Simulation summary

HCl-modified H:Si(100)-(2×1) (2.5 added HCl/nm², originally one H per dimer atom), recoil ejection of H from the surface, H atom 0.32 Å below the topmost atom, with 1 H-Si bond to the surface, 4.171 eV recoil along the outward surface normal, 1.18 nm² cell, 0 K, single trajectory | r2SCAN molecular dynamics | gain in potential energy (at 1.96 fs) 0.73 eV | gain in potential energy (at 4.27 fs) 2.05 eV | gain in potential energy (at 7.42 fs) 3.06 eV | gain in potential energy (at 11.76 fs) 3.47 eV | gain in potential energy (at 19.39 fs) 3.69 eV
an adlayer of atomic Ti on Si-terminated C54-TiSi2(111), 1.36 nm² cell | optB88-vdW//rev-vdW-DF2 (remark: not checked against measurements; the surface itself rearranges; at best metastable in rev-vdW-DF2; the program warned about an electronic state; may be far too high, as forms that rebuild the surface were set aside) | mean formation energy per adsorbate (7.3 per nm², against Ti(s)) -0.18 eV | mean formation energy per adsorbate (22.0 per nm², against Ti(s)) 0.19 eV
dissociative (e,2e) reaction of gas-phase ICN leading to neutral CI and the N⁺ ion, parent molecule: cyanogen iodide | r2SCAN-D4//ωB97X-D3(BJ) | thermochemical threshold energy at 0 K 22.82 eV
low-cristobalite SiO$_2$ (101) facet terminated by single silanols at 4.9/nm², surface O atom (bonded to H and Si, and to Ga of the adsorbate; donating an H bond to O; level with the adsorbate-free surface's top heavy atom) beside intact adsorbed GaF3, adsorbed at a surface density of 0.61 × 10¹⁴ per cm² | HSE06 ΔSCF on r2SCAN+rVV10 geometries (remark: its lab check passed, but had no case like this) | core-level O 1s binding energy (from the vacuum level of the adsorbate-free surface, calibrated to one measured line) 540.24 eV | core-level O 1s binding-energy shift (relative to the substrate's own line) 2.28 eV
one Pd atom on free-standing pristine monolayer 1H-WSe2, at 4% biaxial tension | rev-vdW-DF2 on r2SCAN+rVV10 geometries (remark: the same calculation in r2SCAN+rVV10 missed its lab check) | binding energy (at its deepest site, against the free atom, positive if bound) 2.23 eV | energy relative to the free atom (at the transition state for passing through) -0.01 eV
bare Co(0001), full inhibitor layer of 3-hexyne (bound by hexyne → C6H9* + ½ H2), 1.47 nm² cell, 3.4 molecules per nm² | RPBE//r2SCAN+rVV10 (remark: r2SCAN+rVV10 missed its lab check on layers' densities and losses) | mean reaction energy per molecule 0.13 eV | reaction energy of putting back the most weakly held molecule 1.40 eV
gas-phase reaction CH3CH(OH)CH2NCH2 → CH3CHOH + CH2NCH2 | r2SCAN-D4//PBE0-D3(BJ) (remark: not checked against measurements) | reaction enthalpy at 298 K 270.4 kJ/mol
amorphous Si$_3$N$_4$ with 4.3×10¹⁴ cm⁻² NH$_2$ and 4.3×10¹⁴ cm⁻² NH, reaction N-H* + HfCp(NMe2)3 → N-Hf(C5H5)(NMe2)2* + HNMe2 (HfCp(NMe2)3 = (cyclopentadienyl)tris(dimethylamido)hafnium) at a full inhibitor layer of 2,2,6,6-tetramethyl-3,5-heptanedione (enol) (bound by Hthd + NH2* → C11H19O2* + NH3; 1.7 per nm²), less one molecule per cell,, surface cell area 1.16 nm², p = 10 Pa | transition-state theory on rev-vdW-DF2//r2SCAN+rVV10 (remark: not checked against measurements; its edge-sharing tetrahedra may be unusually reactive; one patch of a glass that a learned potential made; the reference layer relaxed to a lower form; the slab has a lower form; with estimated vibrations) | Arrhenius activation energy of the reaction from the adsorbed state (250 °C) 1.04 eV | log10 of the rate constant of the reaction from the adsorbed state in s⁻¹ (250 °C) 0.4 | log10 of the reverse rate constant in s⁻¹ (250 °C) 11.0 | log10 of the reaction probability per collision (250 °C) -11.8
C54 TiSi2(001) / Si-terminated fluorite NiSi2(111) junction, stack given bottom-up, 7 surface cells matched to 12, strains of up to 2.5%, close-packed rows twisted 18° from one crystal to the next, shortest axis a, longest axis c | r2SCAN (remark: this method missed its lab check; an idealized interface) | work of adhesion (between the lower TiSi2 and the upper NiSi2) 1.93 J/m²
wurtzite AlN, $\mathrm{K_{Al}}$ center | r2SCAN with HSE06 band edges + a polaron self-interaction correction (remark: such peaks were too low in GaN) | emission peak if radiative (electron capture at charge -1) 2.23 eV
perovskite cell of 8 SrTiO$_3$ units with 4 of its strontium atoms replaced by calcium, one quasi-random cell, (001) film at +1% biaxial strain, space group Pm, pseudocubic axes a ≤ b, single domain at 0 K and fixed strain | LDA (remark: the same calculation in r2SCAN+rVV10 missed its lab check; the perovskite cell's tilts and polarity may come from its cation order; for one orientation of the dopants; the cell is polar, so this may be a frozen ferroelectric's response; omits the quantum motion that keeps real SrTiO3 non-polar) | permittivity between fields of ±1 MV/cm (normal to the film) 83.2 | polarization induced by 1 MV/cm (normal to the film) 7.28 μC/cm² | energy density stored at 1 MV/cm (normal to the film) 3.63 J/cm³
bare Mo(110), surface Mo atom (bonded to 10 Mo, and to Ga and Cl of the adsorbate; 0.1 Å above the adsorbate-free surface's top heavy atom) beside reacted GaCl3 (split into Ga (on Mo) and 3 × Cl (on Mo)), coverage 0.89 per nm² | RPBE ΔSCF on r2SCAN+rVV10 geometries (remark: its lab check passed, but had no case like this; other products may be lower) | core-level Mo 3d5/2 binding energy (from the Fermi level, calibrated to one measured line) 227.71 eV | core-level Mo 3d5/2 binding-energy shift (relative to the substrate's own line) -0.19 eV
polar orthorhombic (Pca21) HfO2 with Cd on 3.12% of the cation sites and compensating vacancies on 1.56% of the O sites, stress-free, one quasi-random Hf31CdO63 cell, uniform polarization reversal with the polar and spacer layers swapping roles | r2SCAN+rVV10 (remark: another path to the same state is lower) | volume per cation site (at the transition state) 35.38 Å³ | calculated band gap (at the transition state) 3.67 eV
adsorbed tin cluster of 3 atoms on single-layer MoS$_2$, before reaction with the surface | rev-vdW-DF2 (remark: the same calculation in r2SCAN+rVV10 missed its lab check) | energy of the heaped or upright form less the flat-lying form 0.33 eV
surface reaction Rh(CH$_2$CHCH)(CO)$_2$_ads → Rh(CO)$_2$_ads + CH$_2$CHCH_ads over Rh(211) | rev-vdW-DF2 | Rh-C distance in the transition state (breaking bond) 2.55 Å | magnitude of the transition state's imaginary frequency (rigid slab) 90 cm-1 | net Bader charge on the adsorbate in the transition state -0.54 e | zero-point correction to the forward barrier -0.05 eV
amorphous Ga2O3, Ga atom (neighbours O at 1.83, 1.87, 1.87 and 1.88 Å; nearest metal Ga at 2.97 Å; 4.08 Å from the defect) at an O vacancy holding one H (charge 0; as H on metal; the missing O was bonded to 3 Ga; nearest metals Ga at 2.2 Å, Ga at 2.4 Å, Ga at 2.6 Å, Ga at 3.1 Å and Ga at 3.3 Å) | HSE06 on r2SCAN geometries (remark: not checked against measurements; a learned potential made the glass; this method's Ga and In couplings were 30 to 70% too small in two measured radicals; the isotropic part lacks core polarization; this form is never the stable one in HSE06) | isotropic ⁶⁹Ga hyperfine coupling 36.8 MHz | principal ⁶⁹Ga hyperfine value (smallest in size) 34.3 MHz | principal ⁶⁹Ga hyperfine value (middle in size) 34.7 MHz | principal ⁶⁹Ga hyperfine value (largest in size) 41.5 MHz
unsupported 6-cation-layer (001) slab cleaved from ferroelectric o-HfO$_2$ (Pca21), P along [001], double-sided H$_2$O adsorption (3 per face) with 1 H⁺ removed at P+ and re-adsorbed at P−, all per 26 Å² cell | LDA on r2SCAN+rVV10 geometries (remark: not checked against measurements) | surface energy (mean of both faces, relative to the crystal and free H2O at 0 K) -1.14 J/m2 | energy relative to the bulk monoclinic (P21/c) phase and free H2O at 0 K -262.4 meV per cation | energy of the crystal that it was cut from relative to the bulk monoclinic (P21/c) phase 48.6 meV per cation
fluorinated α-Al$_2$O$_3$(0001) with 10.2×10¹⁴ F/cm², reaction Al(OCH3)* + F* + Si(CH3)3(OCH3)(g) → Al(OCH3)2* + SiF(CH3)3(g) at a top Al atom (originally bonded to 3 F and 3 O), reconstructed surface, 1.37 nm² cell | rev-vdW-DF2//r2SCAN+rVV10 (remark: not checked against measurements; the starting site has a lower form; the surface has many rebuilt forms, and lower ones may exist) | reaction energy of the ligand's uptake -0.65 eV
gas-phase reaction Hf(CH3O)3Cp + Si(OH)(CH3)(OSiH3)2 → Hf(OSi(CH3)(OSiH3)2)(CH3O)3 + CpH, second reactant: a molecular model of a silanol beside a methyl; surface modeled: a low-k organosilicate | transition-state theory with Eckart tunneling on ωB97M-V//ωB97X-D3(BJ) (remark: not checked against measurements; another of the model's groups binds in the highest saddle, which may lie too low) | log10 of the rate constant in cm³ molecule⁻¹ s⁻¹ (100 °C, high-pressure limit) -21.7 | log10 of the rate constant in cm³ molecule⁻¹ s⁻¹ (200 °C, high-pressure limit) -21.1 | log10 of the rate constant in cm³ molecule⁻¹ s⁻¹ (300 °C, high-pressure limit) -20.6 | log10 of the rate constant in cm³ molecule⁻¹ s⁻¹ (400 °C, high-pressure limit) -20.2
N* on Al(111), N at 2.0 at./nm², strongest binding site | rev-vdW-DF2 | largest displacement of a host atom 0.23 Å | strain energy of the host lattice 0.42 eV
cyclo[C(CH2CH3)(Si)CHCHCHCH] adsorbed on Ni/Si-terminated NiSi(010) (axes b < a < c) | RPBE//rev-vdW-DF2 (remark: the same calculation in rev-vdW-DF2 missed its lab check) | formation energy (against CH4(g), SiH4(g) and H2(g)) 7.69 eV
bare Ru(0001), surface Ru atom (bonded to 9 Ru, and to Cl of the adsorbate; level with the adsorbate-free surface's top heavy atom; one of 2 alike) beside the adsorbed product of the step BCl3 → BCl2* + Cl*, coverage 0.99 per nm² | r2SCAN on r2SCAN+rVV10 geometries (remark: the product may have lower forms) | Bader charge of Ru (ground state) 0.07 e | Bader charge of Ru (with the core hole, counting its charge) -0.21 e
wurtzite-structure GaN with 8.33% of its cation sites occupied by Y, (0001) film, ε$_{xx}$ = ε$_{yy}$ = -2%, single SQS cell (Ga$_{44}$Y$_4$N$_{48}$) | r2SCAN+rVV10 | mean Bader charge of Ga 1.66 e | mean Bader charge of Y 1.98 e | mean Bader charge of N -1.69 e
a-In–Ga–Zn–O with cation ratio In:Ga:Zn = 3:1:2, O atom (bonded to 2 In and 1 Ga at 1.90 to 2.20 Å), defect-free quenched configuration #6 | r2SCAN (remark: such values missed their lab check; a learned potential made the glass) | quadrupole coupling C_Q of ¹⁷O -4.21 MHz | field-gradient asymmetry η 0.67
Ni adatom on a free-standing 1T-SnS$_2$ monolayer with a nearest-neighbour S divacancy across the layer, one vacancy in the top and one in the bottom face | rev-vdW-DF2 on r2SCAN+rVV10 geometries (remark: not checked against measurements) | barrier to pass through the sheet from where it lands 1.49 eV
low-density a-InGaZnO$_4$ model with ρ = 4.75 g·cm⁻³, Ga atom (bonded to 4 O at 1.81 to 1.94 Å) (the higher in coupling of 2 such), defect-free quenched configuration #1 | LAK on r2SCAN geometries (remark: such values missed their lab check; a learned potential made the glass) | quadrupole coupling C_Q of ⁷¹Ga 24.8 MHz
hydrogenated amorphous silicon nitride (SiN:H) with 20% H (modelled as Si44N62H26), reaction Si-N + HF → Si-F + H-N of one molecule with one Si-N bond, at one 1.86 Å bond picked for a low product, with the attacked Si bonded to 4 N, and the leaving N to 3 Si at angles of 120° and 128° to the bond | transition-state theory on r2SCAN+rVV10 (remark: not checked against measurements; the glass is a bond-switching model; no tunnelling or back reaction) | log10 of the prefactor in s⁻¹ (including the zero-point term, 900 °C) 12.8
h-BN [P63/mmc], vacancy of B next to interstitial H, at the measured lattice, charge -1, spin 1/2, about C2v symmetry | HSE06 | net spin on all the B atoms 0.02 electrons | net spin on all the H atoms 0.02 electrons | net spin on all the N atoms 0.96 electrons
a-In–Ga–Zn–O with cation ratio In:Ga:Zn = 3:1:1, Ga atom (bonded to 5 O; to 4 O without the defect; 2.54 Å from the defect) at interstitial H (charge +1; as a hydroxyl; nearest metals Ga at 2.5 Å, Zn at 2.6 Å, In at 2.7 Å, In at 2.9 Å and In at 3.1 Å) | LAK on r2SCAN geometries (remark: such values missed their lab check; a learned potential made the glass) | quadrupole coupling C_Q of ⁷¹Ga -22.8 MHz
Co at the grain boundary of a Σ7 (321)[$\bar{1}$11] symmetric tilt bicrystal of bcc W, W-site substitution, solute areal density 2.66 nm⁻² | LDA + Landauer transport (remark: the same calculation in r2SCAN missed its lab check on pure metals' clean boundaries; the functionals differ widely on the added resistance; what a magnetic solute adds depends strongly on the functional; the functionals differ on the solute's moment; may not be converged; its magnetic state is unsure) | specific resistance added to the clean boundary's 0.22 fΩ m² | specific resistance 1.28 fΩ m² | mean electron reflection probability 54.9 % | Landauer conductance per area 0.4283 ×10¹⁵ S/m²
gas-phase reaction of IrCl3 with H2 giving the oxidative-addition product IrH2Cl3 | transition-state theory with Eckart tunneling on ωB97M-V//ωB97X-D3(BJ) (remark: this method missed its lab check on rates; a lower saddle may exist; needs a change of spin, so may be far slower; overstated, as the saddle lies below the reactants; may be far slower at low pressure; strong spin-orbit coupling is left out) | log10 of the rate constant in cm³ molecule⁻¹ s⁻¹ (100 °C, triplet path, high-pressure limit) -11.3 | log10 of the rate constant in cm³ molecule⁻¹ s⁻¹ (200 °C, triplet path, high-pressure limit) -11.3 | log10 of the rate constant in cm³ molecule⁻¹ s⁻¹ (300 °C, triplet path, high-pressure limit) -11.3 | log10 of the rate constant in cm³ molecule⁻¹ s⁻¹ (400 °C, triplet path, high-pressure limit) -11.3
splitting of surface-bound Al(N(CH$_3$)$_2$)2(Me-amd) into the adsorbates Al(N(CH$_3$)$_2$)2 and Me-amd on RhAl(110) terminated by a mixed Al–Rh layer, Me-amd: N,N'-dimethylacetamidinate | harmonic transition-state theory on rev-vdW-DF2 (remark: this method missed its lab check on barriers; the barrier may be far too high, as the path may not begin at the reactant's lowest pose) | log10 of the forward rate constant in s⁻¹ (200 °C) 9.7 | log10 of the forward rate constant in s⁻¹ (300 °C) 10.4 | log10 of the forward rate constant in s⁻¹ (400 °C) 11.0 | log10 of the backward rate constant in s⁻¹ (300 °C, per site at unit coverages) 7.8 | log10 of the reaction probability per collision from the gas (300 °C) 0.0